Computed values

Compound; Space group; System; measured; Method; Result
KTh2Ga2Ge2N2; P-3m1, #164; -; -; r2SCAN+rVV10; "crystal density 6.60 g/cm^3; E_hull (compound itself excluded from the hull) 17 meV atom⁻¹; cohesive energy 5.12 eV per atom; density of states at the Fermi energy 0.10 per eV per atom"
Mg13Hg4Al12; I-43m, #217; -; -; r²SCAN; "rigidity modulus 26 GPa; elastic modulus (E) 67 GPa"
Chevrel-phase Mo3Se4; -; -; band gap 0 eV (Chevrel phase, a metal, no gap); HSE06; calculated electronic band gap 0.00 eV
Bi2Mg3O6; C2/m, #12; -; -; DD-RSH-CAM with spin-orbit coupling; calculated electronic band gap 5.19 eV
Fe6Ga2N; Fm-3m, #225; (311) facet; -; r²SCAN; workfunction 4.44 eV
CuMg(OH)4; P-1, #2; -; -; r2SCAN+U+rVV10; heat of formation -1.43 eV per atom
MnScHf2N4; P4/mmm; -; -; r²SCAN; "rigidity modulus 169 GPa; elastic modulus (E) 409 GPa"
ScInGaO2; R-3m; -; -; r²SCAN; net magnetization 0.00 Bohr magnetons per atom
SrHf8C2N8; P2_1/m, #11; -; -; r²SCAN; heat of formation -1.73 eV per atom
Sb4Te; P-3m1; -; -; r2SCAN+D4; heat of formation -0.04 eV per atom
YAl2Si2; P-3m1; -; -; r²SCAN; B_0 83 GPa
CsAg2VSe4; Ama2, #40; -; -; r2SCAN+rVV10; "crystal density 5.11 g/cm^3; E_hull (compound itself excluded from the hull) 3 meV atom⁻¹; cohesive energy 3.58 eV per atom"
MgAl3SnN5; P21; (20-3) surface; -; r²SCAN; surface formation energy 2.01 J/m^2
KBa3Sr4Ir4Ta4O24; P-43m; -; -; r²SCAN; "crystal density 8.62 g/cm^3; E_hull (compound itself excluded from the hull) 19 meV atom⁻¹; cohesive energy 6.17 eV per atom; density of states at the Fermi energy 0.33 per eV per atom"
AgPt17S36; P-3m1, #164; -; -; HSE06+D3; V/N 16.7 Å³ per atom
Cs6Cu12ScTi2Mo2ReTe8Se12S4; C2, #5; neutral point defect V_Cu, Cu-rich chemical potentials; -; r²SCAN; defect formation energy 1.04 eV
Ac3Se4; I-43d, #220; (332) facet; -; r²SCAN; surface formation energy 0.62 J/m^2
Zn12As7Te2; C2/m; -; -; r²SCAN; E_hull (compound itself excluded from the hull) 30 meV atom⁻¹
UO2(SO4); P2_1/c, #14; -; formation enthalpy -1845.1 kJ/mol, or -2.3904 eV/atom (β, 298.15 K, solution calorimetry); r2SCAN+rVV10; heat of formation -2.35 eV per atom
TiTaFeCoAs2; P2_1/m, #11; (11-1) facet; -; r²SCAN; surface formation energy 1.75 J/m^2
Ca3Y2GeS4; C2/m, #12; -; -; r²SCAN; V/N 23.3 Å³ per atom
Cd2CoTeO6; P2_1/c, #14; -; -; r²SCAN; "largest atomic magnetic moment 2.56 μ_B; μ_0M 0.00 T; min(E_non-FM) − E_FM -4 meV per magnetic atom"
NbRh3; Pm-3m; (100) surface; -; r²SCAN; surface formation energy 2.81 J/m^2
AuInO2; R-3m, #166; -; -; r²SCAN; "rigidity modulus 36 GPa; elastic modulus (E) 99 GPa"